Relaxed structures from a DFT study of one impact of a neutral 50 eV Ar atom on a rearranged form of amorphous Al2O3 with F; incident along the normal, aimed at a point 0.1 Å from the highest Al atom, on a line that passes 0.84 Å from F 1.3 Å above the top and 0.10 Å from Al at the top

They can include metastable forms, forms that only their symmetry keeps from distorting, and reference structures, such as a clean host or a free molecule. Many lattices were held, and may come from another functional. Learned potentials proposed many of the starting structures, and made any amorphous part.

A slab after an impact (72 Al, 16 F, 12 H and 106 O atoms), relaxed in r2SCAN with the first 60 atoms held:
206
Lattice="10.2898 10.699 0 -10.437 10.699 0 0 0 25.4" pbc="T T F"
H 0.559 4.656 2
H 0.485 15.355 2
H -0.83 11.412 2.198
H 9.533 11.412 2.198
H -4.731 10.403 2.731
H 5.632 10.403 2.731
O 0.467 5.129 2.829
O -0.616 10.666 2.761
O 9.748 10.666 2.761
O 0.393 15.828 2.829
H -1.147 6.821 3.071
H -1.221 17.52 3.071
O -5.282 10.394 3.52
O 5.081 10.394 3.52
H -4.587 14.024 3.611
H 5.776 14.024 3.611
O -1.696 6.339 3.703
H -9.363 10.731 3.696
H 1 10.731 3.696
O -1.77 17.038 3.703
O -0.469 2.857 3.856
O -3.055 9.059 3.923
O 7.309 9.059 3.923
O -0.542 13.556 3.856
O -3.043 11.811 4.008
O 7.321 11.811 4.008
O -5.227 13.43 4.013
O 5.137 13.43 4.013
O 2.407 3.369 4.13
Al -0.915 4.684 4.081
Al 1.776 5.05 4.104
O 2.843 6.349 4.106
Al -1.723 10.293 4.097
Al 8.641 10.293 4.097
O 2.334 14.068 4.13
Al -0.988 15.383 4.081
Al 1.702 15.749 4.104
O 2.77 17.048 4.106
O -8.729 11.228 4.281
O 1.634 11.228 4.281
Al 1.059 2.227 4.485
Al 0.985 12.926 4.485
O -2.481 4.029 4.639
Al -4.743 11.76 4.626
Al 5.621 11.76 4.626
O -2.555 14.728 4.639
O -0.754 8.793 4.656
O -0.828 19.492 4.656
Al -1.891 2.212 4.85
Al -4.665 9.097 4.78
Al 5.698 9.097 4.78
Al -1.964 12.911 4.85
Al -2.292 7.673 4.858
Al -2.366 18.371 4.858
O -6.587 9.044 5.201
O 3.776 9.044 5.201
O 0.419 4.942 5.326
Al -6.573 13.875 5.336
Al 3.79 13.875 5.336
O 0.345 15.641 5.326
Al -7.209 7.393 5.427
Al 3.104 7.415 5.419
O 9.343 11.41 5.421
Al -7.424 10.638 5.485
Al 2.941 10.635 5.45
O -1.052 11.431 5.461
O -6.415 12.069 5.487
O 3.955 12.062 5.482
O -4.021 7.587 5.618
O 6.39 7.592 5.634
O -4.468 10.42 5.994
O 5.947 10.414 5.991
Al -3.593 14.814 6.103
O -5.324 14.905 6.145
Al -0.114 18.987 6.141
O 0.871 2.3 6.232
Al -3.439 4.128 6.169
O 0.771 13.021 6.245
O 5.086 14.855 6.207
O 1.564 7.73 6.299
Al -0.132 8.394 6.282
O -1.375 7.16 6.367
O -1.367 17.791 6.423
O 1.533 18.355 6.352
O 2.718 4.119 6.508
O -2.897 13.202 6.491
O 7.616 13.236 6.544
O 2.657 14.84 6.486
Al 0.962 3.993 6.74
O -6.256 6.672 6.711
O 4.126 6.702 6.665
Al 0.918 14.704 6.74
Al 0.257 0.625 6.762
Al 0.166 11.369 6.824
O 1.984 10.718 6.944
O -8.388 10.658 6.981
O -3.046 5.531 7.137
O -3.191 16.18 7.126
O -0.484 20.307 7.228
Al -4.463 6.796 7.274
Al 5.869 6.864 7.273
O -0.362 9.711 7.416
Al 3.944 5.018 7.472
Al 3.894 15.673 7.505
Al -1.342 6.027 7.708
Al -4.473 10.013 7.714
Al 6.008 10.129 7.727
Al -1.566 16.581 7.667
Al -2.391 12.215 7.823
O -0.248 4.529 7.914
O -0.351 15.254 7.877
Al 1.8 7.226 7.985
Al 8.132 12.485 8.054
Al 1.913 17.979 8.057
O -0.451 1.345 8.24
O -4.166 8.31 8.292
O 6.37 8.379 8.288
O -3.015 10.715 8.32
O -0.718 12.009 8.258
F -6.172 13.841 8.319
F 4.114 13.854 8.302
O 2.473 5.67 8.493
O 0.119 7.19 8.463
O 7.175 11.143 8.488
O 2.361 16.343 8.529
O 5.174 5.711 8.635
Al 2.566 10.344 8.573
O 4.477 10.421 8.648
O -5.19 5.662 8.67
Al -7.805 10.422 8.708
O -5.895 10.595 8.693
O 0.264 18.21 8.781
O 2.66 8.499 8.859
O -7.594 8.574 8.928
Al -0.417 19.87 8.897
F -2.14 3.152 9.117
Al -0.819 10.242 9.15
F -2.925 13.217 9.213
O -1.736 5.871 9.49
O -8.1 12.142 9.465
O -1.656 16.62 9.47
O -9.498 10.21 9.568
O 0.944 10.25 9.682
O 2.682 11.954 9.669
F 1.092 14.073 9.692
Al -0.255 15.165 9.705
Al 0.477 1.218 9.781
Al -0.585 4.401 9.753
Al -6.829 13.291 9.808
Al -3.36 8.396 9.919
O -1.578 8.672 9.892
Al 3.683 13.356 9.871
Al 7.006 8.385 9.994
F 0.518 3.019 10.088
O -1.634 19.283 10.07
Al 2.339 5.424 10.249
Al -0.442 7.164 10.2
Al 2.345 16.086 10.301
Al -5.287 5.722 10.439
Al 5.051 5.681 10.388
Al 4.837 10.738 10.371
O 0.634 5.582 10.494
Al -5.556 10.664 10.476
Al -0.426 17.795 10.485
O 3.531 4.186 10.57
Al 2.775 8.279 10.603
O 3.576 14.909 10.644
O 6.505 6.829 10.689
O -3.889 6.908 10.725
Al -7.547 8.331 10.715
O -1.431 11.279 10.661
O 4.988 12.488 10.723
Al -2.008 12.937 10.716
O 0.658 16.347 10.68
O -3.984 9.878 10.82
O 6.403 9.933 10.791
O -5.625 12.441 10.797
O -0.939 1.096 10.94
O 3.519 6.706 10.873
Al 1.819 11.077 10.935
O -1.48 14.571 10.87
Al -2.704 16.128 10.888
O 3.437 17.405 10.886
Al -2.655 5.562 11.061
F 1.091 8.023 11.101
O 3.319 9.901 11.111
O -4.2 15.108 11.115
O -6.83 9.788 11.199
O -1.514 4.147 11.317
O -4.146 4.526 11.286
F 1.028 18.779 11.277
Al 7.839 10.9 11.512
F -1.44 6.778 11.729
Al -2.726 10.724 11.755
F -1.553 17.177 11.845
O -3.223 12.488 11.917
Al -4.671 13.527 11.866
Al 5.86 13.558 11.9
Al -1.353 2.547 11.991
O 7.292 12.529 12.104
F 1.289 11.813 12.305
F 8.289 9.852 12.713
F -2.337 9.921 13.128
F -0.387 2.539 13.325
F 4.981 13.636 13.3
F -5.387 13.807 13.322

A slab after an impact (72 Al, 16 F, 12 H and 106 O atoms), relaxed in r2SCAN with the first 60 atoms held:
206
Lattice="10.2898 10.699 0 -10.437 10.699 0 0 0 25.4" pbc="T T F"
H 0.559 4.656 2
H 0.485 15.355 2
H -0.83 11.412 2.198
H 9.533 11.412 2.198
H -4.731 10.403 2.731
H 5.632 10.403 2.731
O 0.467 5.129 2.829
O -0.616 10.666 2.761
O 9.748 10.666 2.761
O 0.393 15.828 2.829
H -1.147 6.821 3.071
H -1.221 17.52 3.071
O -5.282 10.394 3.52
O 5.081 10.394 3.52
H -4.587 14.024 3.611
H 5.776 14.024 3.611
O -1.696 6.339 3.703
H -9.363 10.731 3.696
H 1 10.731 3.696
O -1.77 17.038 3.703
O -0.469 2.857 3.856
O -3.055 9.059 3.923
O 7.309 9.059 3.923
O -0.542 13.556 3.856
O -3.043 11.811 4.008
O 7.321 11.811 4.008
O -5.227 13.43 4.013
O 5.137 13.43 4.013
O 2.407 3.369 4.13
Al -0.915 4.684 4.081
Al 1.776 5.05 4.104
O 2.843 6.349 4.106
Al -1.723 10.293 4.097
Al 8.641 10.293 4.097
O 2.334 14.068 4.13
Al -0.988 15.383 4.081
Al 1.702 15.749 4.104
O 2.77 17.048 4.106
O -8.729 11.228 4.281
O 1.634 11.228 4.281
Al 1.059 2.227 4.485
Al 0.985 12.926 4.485
O -2.481 4.029 4.639
Al -4.743 11.76 4.626
Al 5.621 11.76 4.626
O -2.555 14.728 4.639
O -0.754 8.793 4.656
O -0.828 19.492 4.656
Al -1.891 2.212 4.85
Al -4.665 9.097 4.78
Al 5.698 9.097 4.78
Al -1.964 12.911 4.85
Al -2.292 7.673 4.858
Al -2.366 18.371 4.858
O -6.587 9.044 5.201
O 3.776 9.044 5.201
O 0.419 4.942 5.326
Al -6.573 13.875 5.336
Al 3.79 13.875 5.336
O 0.345 15.641 5.326
Al -7.209 7.393 5.426
Al 3.101 7.417 5.418
O 9.344 11.41 5.421
Al -7.425 10.638 5.487
Al 2.939 10.635 5.452
O -1.048 11.431 5.455
O -6.414 12.069 5.487
O 3.955 12.062 5.484
O -4.022 7.587 5.617
O 6.39 7.592 5.633
O -4.463 10.42 5.991
O 5.947 10.414 5.992
Al -3.594 14.816 6.101
O -5.325 14.912 6.137
Al -0.115 18.988 6.14
O 0.872 2.3 6.233
Al -3.439 4.127 6.169
O 0.77 13.022 6.246
O 5.086 14.855 6.206
O 1.562 7.734 6.298
Al -0.135 8.398 6.283
O 1.531 18.352 6.349
O -1.378 7.162 6.37
O -1.368 17.792 6.423
O 2.717 4.122 6.505
O -2.9 13.203 6.492
O 7.618 13.236 6.544
O 2.658 14.84 6.486
Al 0.962 3.994 6.739
O -6.254 6.669 6.708
O 4.125 6.708 6.664
Al 0.919 14.705 6.741
Al 0.258 0.624 6.763
Al 0.158 11.373 6.825
O 1.981 10.72 6.946
O -8.389 10.657 6.983
O -3.046 5.529 7.138
O -3.19 16.181 7.124
O -0.484 20.307 7.23
Al -4.462 6.794 7.272
Al 5.869 6.866 7.271
O -0.367 9.714 7.417
Al 3.943 5.024 7.466
Al 3.896 15.673 7.505
Al -1.341 6.027 7.709
Al -4.472 10.006 7.705
Al 6.009 10.13 7.728
Al -1.567 16.583 7.666
Al -2.409 12.224 7.834
O -0.247 4.528 7.915
O -0.351 15.257 7.874
Al 1.797 7.23 7.983
Al 8.133 12.484 8.053
Al 1.905 17.973 8.052
O -0.45 1.344 8.24
O -4.162 8.307 8.291
O 6.37 8.379 8.288
O -3.023 10.715 8.322
O -0.732 12.014 8.262
F -6.169 13.844 8.296
F 4.114 13.853 8.305
O 2.471 5.676 8.487
O 0.117 7.191 8.464
O 7.175 11.143 8.489
O 2.362 16.342 8.529
O 5.174 5.713 8.631
Al 2.567 10.346 8.574
O 4.478 10.421 8.649
O -5.189 5.662 8.671
Al -7.803 10.416 8.712
O -5.895 10.59 8.671
O 0.26 18.207 8.781
O 2.659 8.501 8.86
O -7.597 8.566 8.917
Al -0.418 19.869 8.898
F -2.14 3.15 9.118
Al -0.823 10.243 9.151
F -2.946 13.227 9.221
O -1.736 5.87 9.491
O -8.102 12.141 9.458
O -1.657 16.619 9.469
O -9.498 10.206 9.571
O 0.94 10.254 9.681
O 2.683 11.951 9.671
F 1.091 14.061 9.68
Al -0.25 15.158 9.7
Al 0.478 1.216 9.78
Al -0.585 4.399 9.753
Al -6.829 13.293 9.779
Al -3.359 8.395 9.919
O -1.578 8.669 9.893
Al 3.68 13.356 9.873
Al 7.006 8.386 9.994
F 0.516 3.016 10.091
O -1.634 19.281 10.072
Al 2.339 5.425 10.241
Al -0.441 7.163 10.201
Al 2.348 16.091 10.301
Al -5.284 5.723 10.439
Al 5.052 5.685 10.382
Al -5.547 10.67 10.446
Al 4.836 10.739 10.373
O 3.534 4.186 10.538
O 0.635 5.58 10.493
Al -0.429 17.788 10.483
Al 2.775 8.278 10.604
O 3.574 14.911 10.645
O 6.506 6.829 10.69
O -3.887 6.908 10.725
Al -7.55 8.333 10.702
O -1.434 11.273 10.659
O -5.6 12.449 10.735
O 4.988 12.49 10.725
Al -2.004 12.931 10.711
O 0.66 16.341 10.676
O -3.987 9.875 10.821
O 6.403 9.933 10.792
O -0.937 1.095 10.942
O 3.52 6.704 10.872
Al 1.821 11.075 10.937
O -1.475 14.564 10.862
Al -2.704 16.126 10.885
O 3.441 17.41 10.885
Al -2.654 5.56 11.062
F 1.091 8.021 11.101
O -6.847 9.811 11.143
O 3.32 9.899 11.114
O -4.2 15.111 11.111
O -1.515 4.145 11.317
O -4.146 4.525 11.286
F 1.03 18.773 11.273
Al 7.84 10.9 11.513
F -1.441 6.777 11.73
Al -2.729 10.723 11.758
Al -4.673 13.522 11.843
F -1.553 17.17 11.845
O -3.223 12.487 11.911
Al 5.861 13.558 11.902
Al -1.353 2.546 11.992
O 7.292 12.528 12.106
F 1.288 11.812 12.304
F 8.293 9.848 12.71
F -2.328 9.919 13.126
F -0.385 2.542 13.326
F 4.983 13.634 13.303
F -5.401 13.772 13.299
